crystal, symmetry, theory, atomic volume [A^3/atom]
tetragonal Pb2Sn2STe3, P4mm, LAK, 36